Calculated properties

Calculations on NiAgAl3 (space group P3m1) (+2.4% biaxial strain in the (0001) plane) with EAM (force field) (remark: doubtful: it relaxed to a cell whose proportions differ from the given one's by over 8%) yield a strain energy per atom of 2.092 meV/atom and an average in-plane stress (tensile positive) of 0.635 GPa.
Calculations on tetragonal Al2NiTa (space group I-4m2) (+3% strain along [110], no Poisson relaxation) with EAM (force field) (remark: doubtful: it relaxed to a cell whose proportions differ from the given one's by over 8%) yield a strain energy per atom of 7.638 meV/atom and a uniaxial stress (tension positive) of 5.024 GPa.
Calculations on Rb3TaO8 (space group I-42m) (+1.2% uniaxial strain along [100]) with PET-MAD-S 1.6 (machine-learned potential) yield a strain energy per atom of 0.534 meV/atom and a uniaxial stress (tension positive) of 0.843 GPa.
Calculations on a nanosheet of NbSeI2 (biaxial strain ε∥ = +2.4%) with PET-MAD-S 1.6 (machine-learned potential) yield a strain energy per atom of 8.108 meV/atom and an avg. in-plane σ2D (tension > 0) of 1.044 N/m.
With PBE, we obtain for a nanosheet of PtZrS4 (uniaxial strain εxx = +0.8%, x ∥ shortest lattice vector) a strain energy per atom of 0.565 meV/atom and a 2D uniaxial stress σ (positive in tension) of 0.677 N/m.
Calculations on monoclinic In3Mg3Si2 (space group Pm) (-1.2% (001) biaxial strain) with PET-MAD-S 1.6 (machine-learned potential) yield a strain energy per atom of 1.750 meV/atom and an average in-plane stress (tensile positive) of -1.063 GPa.
Calculations on trigonal ordered ZnS0.875Te0.125 (space group P3m1) (+1.2% [11-20] uniaxial strain) with Stillinger-Weber (force field) yield a strain energy per atom of 1.078 meV/atom and a uniaxial stress (tension positive) of 1.381 GPa.
Calculations on Zn2SSe (space group P-4m2) (+3% biaxial strain in the (001) plane) with Stillinger-Weber (force field) yield a strain energy per atom of 11.85 meV/atom and an average in-plane stress (tensile positive) of 2.919 GPa.
With MACE-MPA-0 (machine-learned potential), we obtain for rhombohedral AlGa2InO6 (space group R3) (-4.5% biaxial (0001) strain at constant perpendicular cell length) a strain energy per atom of 72.34 meV/atom and an average in-plane stress (tensile positive) of -27.73 GPa.
Calculations on monoclinic Sn2Zn3Ag3 (space group Pm) (-0.5% (010) biaxial strain) with MACE-MPA-0 (machine-learned potential) yield a strain energy per atom of 0.119 meV/atom and an average in-plane stress (tensile positive) of -0.196 GPa.
With PBEsol, we obtain for tetragonal SnTiPb2O6 (space group P4mm) (+1% [001] uniaxial strain) a strain energy per atom of 0.158 meV/atom and a uniaxial stress (tension positive) of 0.546 GPa.
With PBEsol, we obtain for CsSnClI2 (space group Pmmm) (+0.5% biaxial strain in the (001) plane) a strain energy per atom of 0.168 meV/atom and an average in-plane stress (tensile positive) of 0.193 GPa.
With PBE, we obtain for monoclinic WHfLi2O6 (space group C2) (+1.6% [001] uniaxial strain) a strain energy per atom of 0.670 meV/atom and a uniaxial stress (tension positive) of 1.522 GPa.
With PET-OMAD-S (machine-learned potential), we obtain for cadmium(II) telluride (CdTe) (+1% [001] uniaxial strain) a strain energy per atom of 0.289 meV/atom and a uniaxial stress (tension positive) of 0.260 GPa.
With PET-MAD-S 1.6 (machine-learned potential), we obtain for monoclinic hafnium(IV) oxide (space group P21/c) (-1.5% (010) biaxial strain) a strain energy per atom of 4.466 meV/atom and an average in-plane stress (tensile positive) of -4.012 GPa.
Calculations on Pb4Ti2Sb2O13 (space group Imm2) (+1.5% biaxial strain in the (100) plane) with PET-OMat-S (machine-learned potential) yield a strain energy per atom of 4.469 meV/atom and an average in-plane stress (tensile positive) of 3.292 GPa.
Calculations on YPbPS (space group P4/mmm) (-3% biaxial strain in the (001) plane) with PW91 yield a strain energy per atom of 30.06 meV/atom and an average in-plane stress (tensile positive) of -6.918 GPa.
Calculations on cubic thallium monochloride (TlCl) (space group Fm-3m) (+1.5% [001] uniaxial strain) with PET-OMAD-S (machine-learned potential) yield a strain energy per atom of 0.982 meV/atom and a uniaxial stress (tension positive) of 0.637 GPa.
Calculations on tetragonal Cu3AgCo (space group I4mm) (-0.8% (001) biaxial strain) with PET-OMat-S (machine-learned potential) yield a strain energy per atom of 0.577 meV/atom and an average in-plane stress (tensile positive) of -0.933 GPa.
With r²SCAN, we obtain for orthorhombic ordered Zr0.25Ti0.75O2 (space group C222) (+0.8% (010) biaxial strain) a strain energy per atom of 1.359 meV/atom and an average in-plane stress (tensile positive) of 2.262 GPa.
With GFN1-xTB (tight binding), we obtain for monoclinic B8N7P (space group Cm) (-0.8% [100] uniaxial strain) a strain energy per atom of 0.994 meV/atom and a uniaxial stress (tension positive) of -6.130 GPa.
Calculations on a sheet of MoTe2 (+1.6% biaxial strain in its plane) with MACE-MPA-0 (machine-learned potential) yield a strain energy per atom of 5.081 meV/atom and an avg. in-plane σ2D (tension > 0) of 1.318 N/m.
With r²SCAN, we obtain for Pb10S9Se (space group C2/m) (+3% uniaxial strain along [001]) a strain energy per atom of 4.668 meV/atom and a uniaxial stress (tension positive) of 1.861 GPa.
With SevenNet-0+D3(BJ) (machine-learned potential), we obtain for W4Se7Te (space group P3m1) (+3% biaxial strain in the (0001) plane, other dimensions held) a strain energy per atom of 25.30 meV/atom and an average in-plane stress (tensile positive) of 6.103 GPa.